First-principles data

When CoFe2Sn3Zr3 in #189 is calculated with r²SCAN, the net magnetization is 0.0 μ_B/atom.